gaseous Mo(CO)5(py), name: pentacarbonyl(pyridine)molybdenum by ωB97X-D3(BJ) → Hirshfeld charge q(Mo) 0.19 e, minimum Hirshfeld fragment charge of one carbonyl ligand -0.14 e, most positive stockholder (Hirshfeld) charge on a single carbon monoxide ligand -0.07 e, HPA charge on the py ligand 0.21 e